With r2SCAN+rVV10, we obtain for the etch step (*O)2(*S)SiF + HCl(g) → (*O)2SiClF + *SH (HCl breaking the Si-S back bond; S in place of one of the site's O neighbours) on α-cristobalite SiO2(101) surface with 4.9 single silanols/nm² (simulation box with 1.63 nm² in-plane area) (remark: charges from the smooth valence density) a Bader charge QB (reacting Si, TS) of 3.12 e, a Bader charge QB (reacting S, TS) of -0.84 e, a Bader charge QB (reacting Cl, TS) of -0.72 e and a Bader charge QB (reacting H, TS) of 0.18 e.